* Mo (Im-3m), ordered substitutional alloy with V occupying 1/16 of the Mo sites, neutral Mo15V cell of symmetry Pm-3m, in tension along [100], other stresses relaxed: DFT (r2SCAN) bond length d of the most stretched Mo–Mo pair at a tensile strain of 12.5% 3.588 angstrom, bond length d of the most stretched Mo–Mo pair at a tensile strain of 15% 3.707 angstrom, bond length d of the most stretched Mo–Mo pair at a tensile strain of 17.5% 3.850 angstrom